Tl6I5Cl (C2/m); r2SCAN+rVV10; E_above_hull 29 meV/atom; atomisation energy per atom 2.67 eV atom⁻¹; mass per unit volume 6.55 g/cm³; formation energy per atom including spin-orbit coupling -0.692 eV atom⁻¹
rhombohedral Th₂Co₁₇; r²SCAN; Th-site μ_spin magnitude (incl. SOC) 0.36 Bohr magnetons; total spin magnetic moment with spin-orbit coupling 26.54 μB per formula unit
orthorhombic Ca₂CuGe₃ (Pmm2); r²SCAN; DOS at the Fermi level 0.27 per eV per atom
monoclinic HgGaPaO₅ (C2/c); r2SCAN + SOC; spin splitting of the valence band 0.00 meV; VB spin-splitting coefficient α 0.00 eV Å; spin-splitting energy ΔE (CB) 0.00 meV; conduction-band spin-splitting coefficient α 0.00 eV Å